Computed values

GGA-PBEsol gives Ca3SiO (Imma) (remark: without LO-TO splitting) a top zone-centre optical mode of 388 cm-1. GGA-PBEsol gives AlB2N3 (I-4m2) (-0.5% biaxial strain in the (001) plane) (remark: without LO-TO splitting) a top zone-centre optical mode of 1114 cm-1. GGA-PBEsol predicts that the Rh-Zn-Al compound Rh2ZnAl (Fm-3m) (ε_[001] = +2%, uniaxial) (remark: without LO-TO splitting) has a top zone-centre optical mode of 302 cm-1. GGA-PBEsol predicts that Co3N (P6322) (-1.5% biaxial strain in the (11-20) plane) (remark: without LO-TO splitting) has a top zone-centre optical mode of 616 cm-1. r²SCAN predicts that TiWCrC3 (titanium tungsten chromium carbide) (P3m1) (remark: without LO-TO splitting) has a top zone-centre optical mode of 689 cm-1. r²SCAN predicts that Zr6ScGa2C3 (zirconium scandium gallium carbide) (C2/m) (remark: without LO-TO splitting) has a top zone-centre optical mode of 583 cm-1. GGA-PBEsol predicts that Hg2 S4 Se1 Zn3 (Imm2) (remark: without LO-TO splitting) has a top zone-centre optical mode of 304 cm-1. PET-OMat-S (machine-learned potential) gives ordered MgSe0.5Te0.5 (R3m) (ε_biax = -3.6% in the (0001) plane, all other strains zero) (remark: without LO-TO splitting) a top zone-centre optical mode of 316 cm-1. GGA-PBEsol predicts that Ti2AgB2 (Cmmm) (remark: without LO-TO splitting) has a top zone-centre optical mode of 877 cm-1. vdW-DF2 predicts that RhBr3 (C2/m) (remark: without LO-TO splitting) has a top zone-centre optical mode of 222 cm-1. GGA-PBEsol predicts that HfTiMo2 (Fm-3m) (remark: without LO-TO splitting) has a top zone-centre optical mode of 238 cm-1. HISS+SOC predicts that At1 Ca2 O6 Rb1 (R-3) (remark: without LO-TO splitting) has a top zone-centre optical mode of 726 cm-1. MACE-MPA-0 (machine-learned potential) gives CdHg2In3Sb3Se3 (Cm) (on the lattice of CdHg2In3Sb3S3) (remark: without LO-TO splitting) a top zone-centre optical mode of 195 cm-1. GGA-PBEsol gives As1 Ga1 In1 P1 (P-4m2) (remark: without LO-TO splitting) a top zone-centre optical mode of 339 cm-1. r²SCAN gives ordered InAs0.4Sb0.6 (R3m) (remark: without LO-TO splitting) a top zone-centre optical mode of 209 cm-1. r²SCAN gives MgAgZn2Se4 (I-42m) (remark: without LO-TO splitting) a top zone-centre optical mode of 288 cm-1.